Computed values

Crystal & Space group & Method & Remark & Result \\
\hline
TiTa4Mo & F-43m & PBEsol & - & bulk modulus B$_{0}$ 188 GPa \\
Pb3CdSe4 & Amm2 & TASK & - & theoretical direct band gap 1.558 eV \\
Al3GaSe6 & Cm & GLLB-SC & doubtful & electron effective mass 0.45 m0 \\
Mg$_{3}$BeS$_{2}$Se$_{2}$ & R3m & M05 & - & theoretical direct band gap 4.881 eV \\